| compound | case | method | remark | interatomic potential at 1.2 Å [eV] | interatomic potential at 1.3 Å [eV] | interatomic potential at 1.4 Å [eV] | interatomic potential at 1.5 Å [eV] | interatomic potential at 1.6 Å [eV] | interatomic potential at 1.8 Å [eV] |
|---|---|---|---|---|---|---|---|---|---|
| Hg + Bi system (two neutral atoms in free space) | lowest-energy state found, with respect to the isolated atoms | scalar-relativistic MP2 | not checked against measurements; lacks spin-orbit coupling, which matters here | 180.1 | 117.9 | 76.76 | 50.10 | 32.74 | 13.92 |